Simulation summary

crystal  case  theory  remark  bond dissociation energy at 0 K [eV]
the gas-phase dissociation SiHCl → SiH + Cl  -  PBE0-D3(BJ)//ωB97X-D3(BJ)  not checked against measurements  4.38
bond scission in a free FeI<sub>2</sub>(CO)<sub>2</sub> molecule to form FeI<sub>2</sub>(CO) and CO  -  B2GP-PLYP-D3(BJ)//ωB97X-D3(BJ)  not checked against measurements; a ground state's spin is unsure  0.60
the gas-phase dissociation TaCl2(NMe2) → TaCl2 + NMe2  -  r²SCAN-D4//ωB97X-D3(BJ)  not checked against measurements; a ground state's spin is unsure  3.91
bond scission in a free MoO<sub>2</sub>(OH)<sub>2</sub> molecule to form MoO<sub>2</sub>(OH) and OH  -  r²SCAN-D4//ωB97X-D3(BJ)  not checked against measurements  4.68
the gas-phase dissociation SiH(NHMe) → SiH + NHMe  -  ωB97M-V//ωB97X-D3(BJ)  not checked against measurements  4.35
the gas-phase dissociation GaMe2(OH) → GaMe2 + OH  -  CCSD(T)//ωB97X-D3(BJ)  not checked against measurements  4.76
gas-phase dissociation SiH3(hmds) → SiH2(hmds) + H  hmds: bis(trimethylsilyl)amido  B2GP-PLYP-D3(BJ)//ωB97X-D3(BJ)  not checked against measurements  3.78
gas-phase dissociation Zr(OMe) → Zr + OCH3  -  PBE0-D3(BJ)//ωB97X-D3(BJ)  not checked against measurements; an atom's spin-orbit lowering may be too small  4.71